First-principles data

crystal  case  theory  remark  smallest-magnitude principal value of the ¹³⁹La hyperfine tensor [MHz]  middle eigenvalue of the ¹³⁹La hyperfine interaction tensor (ordered by absolute value) [MHz]  largest-magnitude principal value of the HFC tensor A(¹³⁹La) [MHz]
hexagonal La$_{2}$O$_{3}$  $\mathrm{Sn_{La}}$ center, charge 0, spin 1/2, about C3v symmetry, nucleus: La with 7 O at 2.38 to 2.76 Å, 5.33 Å from the atom with the most spin, mean of 3 alike  DFT-HSE06  this charge is never the stable one; the isotropic part lacks core polarization  7.32  7.37  7.85